Simulation summary

## Ta11Ir4 (P42/mnm)
DFT-PBEsol results
shear modulus: 115 GPa
Young's modulus: 302 GPa

## ScTi<sub>15</sub>S<sub>32</sub> (R-3m)
r2SCANh results
density: 3.12 g/cm³
energy above competing phases: 37 meV/atom

## Ni<sub>5</sub>Zn(111) slab (Cmmm)
DFT-r2SCAN results
surface energy: 2.21 J/m2

## D03 Ta<sub>3</sub>W(110) slab
DFT-r2SCAN results
surface energy: 2.79 J/m2

## ScHf<sub>5</sub>N<sub>4</sub>(201) slab (C2/m)
DFT (LDA) results
surface energy: 2.54 J/m2

## cubic perovskite CsCaF3 (Pm-3m)
DFT-HSE06 results
calculated least direct gap: 9.24 eV

## Ag₂HgSnSeS₃ (Cm, monoclinic)
DFT-HSE06 results
calculated band gap: 0.78 eV

## AgCdInPo<sub>3</sub> (Cm)
r2SCAN+rVV10 results
net magnetic moment: 0.00 μB/atom